Compound & Space group & Case & Functional & Remark & Result \\
\hline
AuBaMg2Pt & I4mm & - & DFT (r2SCAN) & - & phonon-limited resistivity at 300 K 13.5 μΩ cm \\
PtSrTi & P4/nmm & - & DFT-PBEsol & doubtful: two programs disagree under PBEsol & resistivity times mean free path, ρλ (along c) 101.3 10⁻¹⁶ Ω m² \\
MgS2SeTeZn3 & Amm2 & - & optB88-vdW & - & mean electron mass 0.12 m_e \\
Zr2S2SeTe & P3m1 & - & rVV10 & - & elastic constant C33 43.78 GPa; elastic constant C44 10.15 GPa; Poisson's ratio (Hill average) 0.250 \\
Al8Nb2Ni & P4/mmm & - & r²SCAN+SOC & - & density of states within about 0.4 eV of the Fermi level 0.478 states/eV per atom \\
CaF6VZn & P312 & - & r²SCAN+D3(BJ) & - & net moment 0.33 μB/atom \\
CuMg4Sc4Zn & Cmmm & - & PET-MAD-S 1.6 (machine-learned potential) & - & transverse speed of sound in a polycrystal 3.010 km/s; elastic Debye temperature 361.1 K \\
Mg4BiPN6 & Cm & - & DFT (r2SCAN) & - & volume 12.6 Å³/atom \\
C2N2NbW3 & Pmm2 & cell parameters taken from Ta3NbC2N2 & DFT (r2SCAN) & - & theoretical band gap 0.00 eV \\
Ti3Ir2PdGaAl2 & Amm2 & - & DFT-PBEsol & - & bulk modulus 182 GPa \\
Mg2Pd3Sn & P-3m1 & - & r²SCAN+SOC & - & volume 16.4 Å³/atom \\
B6Ti2W & R-3m & - & DFT-PBEsol & - & energy of formation -0.87 eV/atom \\
Al2CdSe4 & Cccm & - & DFT (r2SCAN) & - & lowest optical phonon at the zone centre (negative if imaginary) -61.50 cm⁻¹ \\
GeMg4Se5 & I4/m & - & hybrid DFT (HSE06) & - & bulk modulus 66 GPa \\
Al3As3GaSb & Cm & - & DD-RSH-CAM & - & theoretical band gap 1.64 eV \\
BeHg3S4 & I-42m & +0.5% biaxial strain parallel to (001) & DFT-PBEsol & - & volume 21.9 Å³/atom \\